DFT results

When a neutral Zn vacancy (site 1 of 2) in BaSrZn2 in R3m (28-atom cell) is calculated with r2SCAN, the mean outward relaxation of the nearest neighbours around the defect is 0.168 Å and the maximum host-atom displacement Δr_max is 0.169 Å. When MnAu5Ni6 in Pmm2, no. 25 is calculated with PBEsol, the ρ is 14.24 g/cm³, the average nearest-neighbor distance is 2.543 Å, the length of lattice vector a is 2.737 Å, the b is 4.331 Å, the c lattice constant is 13.69 Å and the mean nearest-neighbour (NN) distance of gold for a coordination number of 12 is 2.727 Å. We ran PET-OMat-S+D3(BJ) (machine-learned potential) on CdZn2O3 in I-4m2, no. 119 and found that its V/N is 13.5 Å3/atom. When the (100) surface of Cd4ZnSTe4 in Imm2 (8.9 Å film) is calculated with r2SCAN (remark: doubtful: the cells may differ in a second way, such as a distortion that only some of them made, so their differences needn't come from the stated change), the ionization potential (IP) is 5.47 eV.